First-principles data

Formula	Symmetry	System	Theory	Result
monoclinic zirconia	-	complex formed by an O vacancy and Al substituting for Zr, charge +2, spin 1/2, on the O site with 3 Zr at a mean 2.09 Å, about C1 symmetry, nucleus: Zr with 7 O at 2.04 to 2.28 Å, 4.73 Å from the atom with the most spin	HSE06	quadrupole interaction constant eQV_zz/h for zirconium-91 -27.1 MHz; asymmetry parameter η 0.09; net spin within the atom's Voronoi cell 0.002 electrons; atomic s spin population ρs (PAW sphere) 0.001 electrons; Np↑ − Np↓ in the atom's PAW sphere 0.001 electrons; d-projected spin magnetization within the atom's PAW sphere 0.001 electrons
ordered Hf₀.₅Zr₀.₅O₂	No. 7	complex formed by an O vacancy and Mg substituting for Hf, polar orthorhombic phase, Hf and Zr in alternate (001) planes, charge -1, spin 1/2, on the O site with 2 Hf and 1 Zr at a mean 2.11 Å, about C1 symmetry, nucleus: Zr with 6 O at 2.02 to 2.23 Å, with the most spin	r²SCAN on HSE06 geometries	quadrupole interaction constant eQV_zz/h for zirconium-91 -59.5 MHz; net spin within the atom's Voronoi cell 0.292 electrons